| Crystal | Symmetry | System | Method | Remark | Zero-phonon line energy E_ZPL for capture of an electron by the defect with charge +1 [eV] | Relaxation energy for electron capture in charge state +1 [eV] | ⟨ħω⟩ (e⁻ capture, initial q = +1) [meV] | Lower bound on the electron–phonon coupling strength (Huang–Rhys S) for electron capture at defect charge +1 | Configuration-coordinate crossing-point barrier for electron capture by the +1 charge state [eV] | Peak photon energy emitted if electron capture by the +1 charge state is radiative [eV] |
|---|---|---|---|---|---|---|---|---|---|---|
| 2H-WSe2 | P63/mmc, hexagonal | point defect Ni_i | HSE06 hybrid DFT | a lower state may be missing; this method missed its lab check on levels | 0.99 | 0.16 | 25 | 6.5 | 1.03 | 0.82 |